Calculations on the gas-phase dissociative electron attachment e⁻ + In(hmds) → In + hmds⁻ (hmds: bis(trimethylsilyl)amido) with ωB97M-V//ωB97X-D3(BJ) (remark: not checked against measurements) yield a thermochemical threshold E_th(0 K) of 0.89 eV.
Calculations on the gas-phase ion-pair formation e⁻ + WCpH → WH⁺ + Cp⁻ + e⁻ with PBE0-D3(BJ)//ωB97X-D3(BJ) (remark: not checked against measurements) yield a thermochemical threshold E_th(0 K) of 10.38 eV.
With ωB97M-V//ωB97X-D3(BJ), we obtain for the gas-phase dissociative electron attachment e⁻ + SiF3(NHtBu) → SiF3⁻ + NHtBu (remark: not checked against measurements) a thermochemical threshold E_th(0 K) of 2.40 eV.
Calculations on the gas-phase dissociative electron attachment e⁻ + Hacac → acac + H⁻ (parent molecule: acetylacetone (enol), acac: the neutral radical of the acetylacetonato ligand) with ωB97M-V//ωB97X-D3(BJ) (remark: not checked against measurements) yield a thermochemical threshold E_th(0 K) of 3.28 eV.
With ωB97M-V//ωB97X-D3(BJ), we obtain for the gas-phase dissociative electron attachment e⁻ + AlF(NH2)2 → Al(NH2)2 + F⁻ (remark: not checked against measurements) a thermochemical threshold E_th(0 K) of 3.62 eV.
Calculations on the gas-phase dissociative ionization e⁻ + nOctSH → CH3CH2CH2CH2CH2CH2CH2CH2 + SH⁺ + 2 e⁻ (parent molecule: 1-octanethiol) with ωB97M-V//ωB97X-D3(BJ) (remark: not checked against measurements) yield a thermochemical threshold E_th(0 K) of 13.56 eV.
Calculations on the gas-phase DEA process e⁻ + Mg(SH) → Mg + SH⁻ with B2GP-PLYP-D3(BJ)//ωB97X-D3(BJ) (remark: not checked against measurements) yield a thermochemical threshold E_th(0 K) of -0.17 eV.
Calculations on Cl⁻ formation from gaseous HfCl3(NH2) by electron-induced ion-pair dissociation, leaving HfCl2(NH2)⁺ with PBE0-D3(BJ)//ωB97X-D3(BJ) (remark: not checked against measurements) yield a thermochemical threshold E_th(0 K) of 8.78 eV.
Calculations on the gas-phase electron-impact dissociative ionization TaHF + e⁻ → H⁺ + TaF + 2e⁻ with CCSD(T)//ωB97X-D3(BJ) (remark: not checked against measurements; a ground state's spin is unsure; spin-contaminated) yield a thermochemical threshold E_th(0 K) of 16.25 eV.
With PBE0-D3(BJ)//ωB97X-D3(BJ), we obtain for the gas-phase electron-impact dissociative ionization TaH2Cl3 + e⁻ → H⁺ + TaHCl3 + 2e⁻ (remark: not checked against measurements) a thermochemical threshold E_th(0 K) of 16.13 eV.
With B2GP-PLYP-D3(BJ)//ωB97X-D3(BJ), we obtain for the loss of F⁻ from SO2F on gas-phase electron attachment to leave neutral SO2 (remark: not checked against measurements) a thermochemical threshold E_th(0 K) of -1.63 eV.
With B2GP-PLYP-D3(BJ)//ωB97X-D3(BJ), we obtain for the gas-phase dissociative electron attachment e⁻ + RuOI2 → RuOI + I⁻ (remark: not checked against measurements; a ground state's spin is unsure) a thermochemical threshold E_th(0 K) of -0.08 eV.
Calculations on the gas-phase ion-pair formation e⁻ + HfCp(NMe2) → Hf(NMe2)⁺ + Cp⁻ + e⁻ with B2GP-PLYP-D3(BJ)//ωB97X-D3(BJ) (remark: not checked against measurements) yield a thermochemical threshold E_th(0 K) of 8.22 eV.
With r²SCAN-D4//ωB97X-D3(BJ), we obtain for the gas-phase dissociative ionization e⁻ + AlH3(OMe2) → AlH2(OMe2) + H⁺ + 2 e⁻ (remark: not checked against measurements) a thermochemical threshold E_th(0 K) of 17.17 eV.
Calculations on the reaction Mo(NH3)(g) + e⁻ → Mo⁻(g) + NH3⁺(g) + e⁻ with r²SCAN-D4//ωB97X-D3(BJ) (remark: not checked against measurements; a ground state's spin is unsure) yield a thermochemical threshold E_th(0 K) of 9.83 eV.
Calculations on the loss of I⁻ from HfOI on gas-phase electron attachment to leave neutral HfO with ωB97M-V//ωB97X-D3(BJ) (remark: not checked against measurements) yield a thermochemical threshold E_th(0 K) of -0.32 eV.
Calculations on the gas-phase EI fragmentation IrFCl3 + e⁻ → [IrFCl2]⁺ + Cl + 2e⁻ with r²SCAN-D4//ωB97X-D3(BJ) (remark: not checked against measurements; a ground state's spin is unsure) yield a thermochemical threshold E_th(0 K) of 12.40 eV.
With r²SCAN-D4//ωB97X-D3(BJ), we obtain for the gas-phase EI fragmentation IrOBr4 + e⁻ → [IrOBr3]⁺ + Br + 2e⁻ (remark: not checked against measurements) a thermochemical threshold E_th(0 K) of 10.37 eV.
Calculations on gas-phase negative ion formation via e⁻ + AlOCl2 → AlCl2⁻ + O with PBE0-D3(BJ)//ωB97X-D3(BJ) (remark: not checked against measurements) yield a thermochemical threshold E_th(0 K) of 2.19 eV.
Calculations on the gas-phase dissociative ionization e⁻ + IrCp(CO)(PH3) → Ir(CO)(PH3)⁺ + Cp + 2 e⁻ with PBE0-D3(BJ)//ωB97X-D3(BJ) (remark: not checked against measurements) yield a thermochemical threshold E_th(0 K) of 11.49 eV.
With PBE0-D3(BJ)//ωB97X-D3(BJ), we obtain for the gas-phase DEA pathway of CoBr(CO)2 with CoBr(CO)⁻ as the ionic fragment and CO as the neutral fragment (remark: not checked against measurements) a thermochemical threshold E_th(0 K) of -0.68 eV.
Calculations on the gas-phase dissociative ionization e⁻ + SiMe3(NHSiMe3) → SiMe2(NHSiMe3)⁺ + CH3 + 2 e⁻ with B2GP-PLYP-D3(BJ)//ωB97X-D3(BJ) (remark: not checked against measurements) yield a thermochemical threshold E_th(0 K) of 9.21 eV.
With ωB97M-V//ωB97X-D3(BJ), we obtain for the gas-phase EI fragmentation RhCl2 + e⁻ → [RhCl]⁺ + Cl + 2e⁻ (remark: not checked against measurements) a thermochemical threshold E_th(0 K) of 12.08 eV.
With ωB97M-V//ωB97X-D3(BJ), we obtain for the gas-phase dissociative ionization e⁻ + MoMeCl2 → MoMeCl + Cl⁺ + 2 e⁻ (remark: not checked against measurements) a thermochemical threshold E_th(0 K) of 17.06 eV.